{"compound": "Li2MgZrO4", "space_group": "I-4m2", "system": "(100) surface, 4.2 Å film", "method": "HSE06", "electron affinity χ [eV]": 1.18}
{"compound": "magnesium zinc oxide (MgZn2O3)", "space_group": "Cmc21, no. 36", "method": "PBE", "a [angstrom]": 3.296, "lattice parameter b [angstrom]": 17.03, "lattice parameter c [angstrom]": 5.250}